harmonic transition-state theory on optB88-vdW//rev-vdW-DF2 run on reaction Al(C2H5)(EtCp)* → Al(C2H5)* + (EtCp)* on Al/Ru-terminated RuAl(110) (remark: the same calculation in rev-vdW-DF2 missed its lab check on barriers) finished: lg(k_rev/s⁻¹) at 300 °C, site-normalised, unit coverages = 7.5
harmonic transition-state theory on RPBE//rev-vdW-DF2 run on the reaction Al(C2H5)2* + ZrF4* → Al(C2H5)2F* + ZrF3* on Al-terminated D023-ZrAl3(110) (remark: a reactant or product has no intact minimum) finished: lg(k_rev/s⁻¹) at 300 °C, site-normalised, unit coverages = 9.0
harmonic transition-state theory on r2SCAN+rVV10//rev-vdW-DF2 run on the reaction Ni(tmeda)Cl* + Al(CH3)3Cl* → Ni(tmeda)(CH3)Cl* + Al(CH3)2Cl* on Al/Ni-terminated NiAl(110), tmeda: tetramethylethylenediamine (remark: the same calculation in rev-vdW-DF2 missed its lab check on barriers; a bond is so stretched that an adsorbate may be little more than its pieces; only an estimate, as no saddle converged; further bonds break past the saddle) finished: lg(k_rev/s⁻¹) at 300 °C, site-normalised, unit coverages = 5.0
harmonic transition-state theory on RPBE//rev-vdW-DF2 run on reaction SiH₂I₂* → SiH₂I* + I* on Si-terminated CoSi₂(111) precovered with 6.3 CH₂CHCH₂ per nm², A = 1.12 nm² (remark: the surface itself rearranges; the layer rearranges into a higher form than its reference, and a lower one may exist; the search may have missed a lower arrangement of the layer; a lower path may have been missed; no saddle, and the path may rise further) finished: lg(k_rev/s⁻¹) at 300 °C, site-normalised, unit coverages = 13.1
harmonic transition-state theory on rev-vdW-DF2 run on reaction NH* → H* + N* on Al/Co-terminated CoAl(110) precovered with 14.3 Al per nm², A = 0.91 nm² (remark: this method missed its lab check on clean surfaces' barriers; the surface itself rearranges) finished: lg(k_rev/s⁻¹) at 300 °C, site-normalised, unit coverages = -2.4
harmonic transition-state theory on RPBE//rev-vdW-DF2 run on the reaction Ir(CH2CHCHCH2)(Cp)* → Ir(Cp)* + CH2CHCHCH2* on Ir(100) (remark: the path may rise further; only an estimate, as no saddle converged) finished: lg(k_rev/s⁻¹) at 300 °C, site-normalised, unit coverages = -35.7, log10 of the reaction probability per incident gas molecule at 300 °C = -20.1
harmonic transition-state theory on rev-vdW-DF2 run on the reaction Ru(cymene)* + O* → Ru(cyclo[C(CH(CH3)2)CHCHC(CH2)CHCH])* + OH* on Ru(0001), cymene: p-cymene (remark: this method missed its lab check on barriers; an adsorbate's ring lies on the surface, and has nearly left its metal; no saddle, and the path may rise further) finished: lg(k_rev/s⁻¹) at 300 °C, site-normalised, unit coverages = 2.1
harmonic transition-state theory on r2SCAN+rVV10//rev-vdW-DF2 run on SiBrI₃(ads) → SiBrI₂(ads) + I(ads) on C54-TiSi₂(131) (Si/Ti termination, a < b < c) (remark: the same calculation in rev-vdW-DF2 missed its lab check on barriers; it probably has a faster way to split; an earlier saddle may be higher; a reactant or product has no intact minimum; further bonds break past the saddle) finished: lg(k_rev/s⁻¹) at 300 °C, site-normalised, unit coverages = 2.2
harmonic transition-state theory on RPBE//rev-vdW-DF2 run on elementary step SiH₂I₂* → SiH₂I* + I* on the F-precovered (5.1 per nm²) Si-terminated IrSi(011) surface, axes b < a < c, A = 1.57 nm² (remark: a bond is so stretched that an adsorbate may be little more than its pieces; an adsorbed state may be short-lived) finished: lg(k_rev/s⁻¹) at 300 °C, site-normalised, unit coverages = -7.7
harmonic transition-state theory on RPBE//rev-vdW-DF2 run on the reaction Mo(C6H6)2* → Mo(C6H6)* + C6H6* on Mo(110) (remark: an adsorbate's ring lies on the surface, and has nearly left its metal; the path may rise further; only an estimate, as no saddle converged) finished: lg(k_rev/s⁻¹) at 300 °C, site-normalised, unit coverages = -9.9
harmonic transition-state theory on r2SCAN+rVV10//rev-vdW-DF2 run on the reaction Mo(NH3)Br* → MoBr* + NH3* on Mo/N-terminated β-Mo2N(001) (remark: the same calculation in rev-vdW-DF2 missed its lab check on barriers; the program warned about an electronic state) finished: lg(k_rev/s⁻¹) at 300 °C, site-normalised, unit coverages = 7.5
harmonic transition-state theory on rev-vdW-DF2 run on reaction SiN(CH3)2* → N(CH3)2* + Si* on Ru/Si-terminated CsCl-type RuSi(110) precovered with 6.2 C per nm², A = 0.97 nm² (remark: this method missed its lab check on clean surfaces' barriers; the surface itself rearranges; the saddle has no imaginary mode on a rigid slab; the layer rearranges into a higher form than its reference, and a lower one may exist; may include a further rebuilding of the surface; the barrier may be too low, as DFT didn't follow the whole path; the saddle is mainly another motion than the bond's breaking) finished: lg(k_rev/s⁻¹) at 300 °C, site-normalised, unit coverages = -1.2
harmonic transition-state theory on optB88-vdW//rev-vdW-DF2 run on reaction Ni(CH3N(CH3)CH2C(CH3)O)(dmap)* → Ni(dmap)* + CH3N(CH3)CH2C(CH3)O* on Al-terminated Ni2Al3(10-11), dmap: 1-dimethylamino-2-propoxide (remark: the same calculation in rev-vdW-DF2 missed its lab check on barriers) finished: lg(k_rev/s⁻¹) at 300 °C, site-normalised, unit coverages = -3.8
harmonic transition-state theory on r2SCAN+rVV10//rev-vdW-DF2 run on the reaction SiH3Cl* → SiH2Cl* + H* on Co/Si-terminated CoSi(100) precovered with 1.9 (EtCp) per nm², 1.56 nm² cell (remark: the same calculation in rev-vdW-DF2 missed its lab check on clean surfaces' barriers; the slab's lower magnetic state isn't used) finished: lg(k_rev/s⁻¹) at 300 °C, site-normalised, unit coverages = 7.3, log10 of the reactive sticking coefficient at 300 °C, neglecting site blocking by the layer = 0.0
harmonic transition-state theory on r2SCAN+rVV10//rev-vdW-DF2 run on reaction W(C6H6)2* + O* → W(C6H6)* + cyclo[CH(O)CHCHCHCHCH]* on W(110) (remark: the same calculation in rev-vdW-DF2 missed its lab check on barriers; an adsorbate's ring lies on the surface, and has nearly left its metal; only an estimate, as no saddle converged) finished: lg(k_rev/s⁻¹) at 300 °C, site-normalised, unit coverages = -24.3
harmonic transition-state theory on RPBE//rev-vdW-DF2 run on surface reaction SiI₃CH₃_ads → CH₃_ads + SiI₃_ads on Mo₅Si₃(110), Si termination (remark: only an estimate, as no saddle converged) finished: lg(k_rev/s⁻¹) at 300 °C, site-normalised, unit coverages = 3.4, log10 of the reaction probability per incident gas molecule at 300 °C = -16.1
harmonic transition-state theory on RPBE//rev-vdW-DF2 run on reaction Al(CH3)3* → Al(CH3)2* + CH3* on Al/Sc-terminated Al3Sc(111) precovered with 2.5 (MeCp) per nm², A = 2.03 nm² (remark: the surface itself rearranges; the layer rearranges into a higher form than its reference, and a lower one may exist; may include a further rebuilding of the surface) finished: lg(k_rev/s⁻¹) at 300 °C, site-normalised, unit coverages = 7.8
harmonic transition-state theory on r2SCAN+rVV10//rev-vdW-DF2 run on reaction Al(hfac)(CH3)2* → Al(hfac)(CH3)* + CH3* on Rh(111), hfac: hexafluoroacetylacetonate (remark: the same calculation in rev-vdW-DF2 missed its lab check on barriers; the slab's lower magnetic state isn't used) finished: lg(k_rev/s⁻¹) at 300 °C, site-normalised, unit coverages = 6.9
harmonic transition-state theory on r2SCAN+rVV10//rev-vdW-DF2 run on reaction Cu(CH3N(CH2)CH2CH(CH3)O)(dmap)* → Cu(dmap)* + CH3N(CH2)CH2CH(CH3)O* on Al/Cu-terminated θ-CuAl2(101), dmap: 1-dimethylamino-2-propoxide (remark: the same calculation in rev-vdW-DF2 missed its lab check on barriers; the surface itself rearranges; no saddle was found on the path) finished: lg(k_rev/s⁻¹) at 300 °C, site-normalised, unit coverages = 2.4
harmonic transition-state theory on RPBE//rev-vdW-DF2 run on decomposition of Si₃H₈* to SiH₃SiH₂* + SiH₃* on amidinate-covered Ni/Si-terminated NiSi(111) at 1.3 iPr-amd/nm², 1.54 nm² cell, iPr-amd: N,N'-diisopropylacetamidinate (remark: the layer rearranges into a higher form than its reference, and a lower one may exist) finished: lg(k_rev/s⁻¹) at 300 °C, site-normalised, unit coverages = -7.8, log10 of the reactive sticking coefficient at 300 °C, neglecting site blocking by the layer = -24.3
harmonic transition-state theory on optB88-vdW//rev-vdW-DF2 run on reaction Ti(NH3)CpCl3* → TiCpCl3* + NH3* on N/Ti-terminated TiN(100) (remark: the same calculation in rev-vdW-DF2 missed its lab check on barriers; an adsorbed state has a lower form, perhaps behind a barrier) finished: lg(k_rev/s⁻¹) at 300 °C, site-normalised, unit coverages = 9.5
harmonic transition-state theory on RPBE//rev-vdW-DF2 run on elementary step Al(N(CH₃)₂)3Cl* → Al(N(CH₃)₂)3* + Cl* over the Al–Rh-terminated (110) surface of RhAl finished: lg(k_rev/s⁻¹) at 300 °C, site-normalised, unit coverages = 0.9
harmonic transition-state theory on r2SCAN+rVV10//rev-vdW-DF2 run on surface reaction Co(tmeda)Cl₂(a) + Al(a) → Co(tmeda)Cl(a) + AlCl(a) on a Co(0001) slab, tmeda: tetramethylethylenediamine (remark: the same calculation in rev-vdW-DF2 missed its lab check on barriers; a pose with a barely broken bond is lower; only an estimate, as no saddle converged) finished: lg(k_rev/s⁻¹) at 300 °C, site-normalised, unit coverages = 7.1
harmonic transition-state theory on r2SCAN+rVV10//rev-vdW-DF2 run on dissociation step AlH(CH₃)₂(a) → AlH(CH₃)(a) + CH₃(a) on the Al-terminated Al₃Ta(110) slab with extra Al preadsorbed at an areal density of 17.2 nm⁻², A = 1.4 nm² (remark: the same calculation in rev-vdW-DF2 missed its lab check on clean surfaces' barriers; the surface itself rearranges; the barrier may be too high, as the path starts above the reactants' lowest state) finished: lg(k_rev/s⁻¹) at 300 °C, site-normalised, unit coverages = 11.8